[PBEsol] cubic CoSi (cobalt monosilicide) (P213, No. 198), disorder due to antisite defects, long-range order parameter 0.75, where 1 is ordered and 0 random, begun with parallel moments: rms displacement u_rms of atoms from their lattice sites = 0.29 Å, max. principal strain vs. ideal crystal of equal volume, any cell, ±2 % points = 1.7 %
[PBEsol] WC (P-6m2), randomly placed Mo atoms on W sites, 11.8 per 100 lattice sites, or 24% of the W sites: rms displacement u_rms of atoms from their lattice sites = 0.01 Å, max. principal strain vs. ideal crystal of equal volume, any cell, ±2 % points = 0.1 %
[PBEsol] Cu (Fm-3m), randomly placed Sb atoms on Cu sites, 2.9 per 100 lattice sites: rms displacement u_rms of atoms from their lattice sites = 0.08 Å, max. principal strain vs. ideal crystal of equal volume, any cell, ±2 % points = 0.2 %
[PBEsol] cubic W (tungsten) (Im-3m, No. 229), random distribution of Mo on the W sublattice, 6.0 per 100 lattice sites: rms displacement u_rms of atoms from their lattice sites = 0.00 Å, max. principal strain vs. ideal crystal of equal volume, any cell, ±2 % points = 0.1 %
[PBEsol] cubic Mo (molybdenum) (Im-3m, No. 229), random distribution of F on the Mo sublattice, 6.0 per 100 lattice sites (remark: many defects may have changed form on relaxing): rms displacement u_rms of atoms from their lattice sites = 0.28 Å, max. principal strain vs. ideal crystal of equal volume, any cell, ±2 % points = 0.2 %
[PBEsol] hexagonal Ru (ruthenium) (P63/mmc, No. 194), random distribution of Pd on the Ru sublattice, 12.0 per 100 lattice sites: rms displacement u_rms of atoms from their lattice sites = 0.03 Å, max. principal strain vs. ideal crystal of equal volume, any cell, ±2 % points = 0.3 %
[PBEsol] orthorhombic TiSi2 (titanium disilicide) (Fddd, No. 70), vanadium atoms randomly occupying titanium lattice sites, 2.9 per 100 lattice sites, or 9% of the Ti sites: rms displacement u_rms of atoms from their lattice sites = 0.02 Å, max. principal strain vs. ideal crystal of equal volume, any cell, ±2 % points = 0.1 %
[PBEsol] CoSi2 (Fm-3m), antisite disorder, long-range order parameter 0.89, where 1 is ordered and 0 random, begun with parallel moments: rms displacement u_rms of atoms from their lattice sites = 0.07 Å, max. principal strain vs. ideal crystal of equal volume, any cell, ±2 % points = 0.2 %